First-principles data

the reaction SiClF* → SiF* + Cl* on Si-terminated HfSi(210) (axes b < c < a) by harmonic transition-state theory on r2SCAN+rVV10//rev-vdW-DF2 (remark: the same calculation in rev-vdW-DF2 missed its lab check on barriers) => base-10 logarithm of the forward reaction rate constant in s⁻¹ at 200 °C 10.5, base-10 logarithm of the forward reaction rate constant in s⁻¹ at 300 °C 10.9, base-10 logarithm of the forward reaction rate constant in s⁻¹ at 400 °C 11.2, base-10 logarithm of the per-site reverse rate constant in s⁻¹ at 300 °C and unit coverages 11.0
reaction AlH2(MeCp)* → AlH(MeCp)* + H* on Al-terminated D023-ZrAl3(110) by harmonic transition-state theory on RPBE//rev-vdW-DF2 => base-10 logarithm of the forward reaction rate constant in s⁻¹ at 200 °C 10.1, base-10 logarithm of the forward reaction rate constant in s⁻¹ at 300 °C 10.8, base-10 logarithm of the forward reaction rate constant in s⁻¹ at 400 °C 11.2, base-10 logarithm of the per-site reverse rate constant in s⁻¹ at 300 °C and unit coverages 11.6, log10 of the reactive sticking probability at 300 °C 0.0
reaction Rh(C2H4)2(acac)* → Rh(CH3C(O)CHC(CH2)O)(C2H4)2* + H* on Rh(211) precovered with 7.9 O per nm², 1.78 nm² cell, acac: acetylacetonate by harmonic transition-state theory on rev-vdW-DF2 (remark: this method missed its lab check on clean surfaces' barriers; the surface itself rearranges; may be too fast, as any rise to the separated fragments isn't counted) => base-10 logarithm of the forward reaction rate constant in s⁻¹ at 200 °C -2.4, base-10 logarithm of the forward reaction rate constant in s⁻¹ at 300 °C 0.2, base-10 logarithm of the forward reaction rate constant in s⁻¹ at 400 °C 2.0
NH3_ads + Cl_ads → NH2_ads + HCl_ads on mixed Al/Cu-terminated η2-CuAl(001) (b < c < a) by harmonic transition-state theory on RPBE//rev-vdW-DF2 (remark: a lower minimum lies just before the saddle) => common logarithm of the rate constant of the forward reaction in s⁻¹ per site, at 200 °C and unit coverages -5.7, common logarithm of the rate constant of the forward reaction in s⁻¹ per site, at 300 °C and unit coverages -2.5, common logarithm of the rate constant of the forward reaction in s⁻¹ per site, at 400 °C and unit coverages -0.3